Formula & System & Theory & Remark & Result \\
\hline
rearranged form of amorphous Si3N4 with NH2 and NH, then modified (added HF: 3.4 per nm²) & recoil ejection of SiF(NH2) from the surface, kick along the outward normal to the group SiF(NH2) as a whole, which has 2 Si-N bonds to the surface and whose Si lies 2.02 Å below the highest atom, 1.16 nm² cell at 0 K, one trajectory after a recoil of 14.58 eV & r²SCAN molecular dynamics & a learned potential made the glass & potential energy change at 8.08 fs 2.19 eV; potential energy change at 16.67 fs 5.15 eV; potential energy change at 29.27 fs 8.60 eV; potential energy change at 47.19 fs 11.83 eV; potential energy change at 81.17 fs 10.23 eV; potential energy change at 119.64 fs 10.79 eV \\
single Pd atom adsorbed on Rh(100) & - & r²SCAN+rVV10 & this method missed its lab check on barriers; the program warned about an electronic state & Ed (hopping, easiest direction) 0.794 eV \\